Calculated properties

- CsRbCdBe2O4 (Cm, no. 8): r²SCAN mean distance from the Be site to its 4 nearest neighbours 1.723 Å
- CdBeSSe (Cm, no. 8): r²SCAN mean distance from the Be site to its 4 nearest neighbours 2.238 Å
- Be2Zn2S3Se (Pm, no. 6): r²SCAN mean distance from the Be site to its 4 nearest neighbours 2.175 Å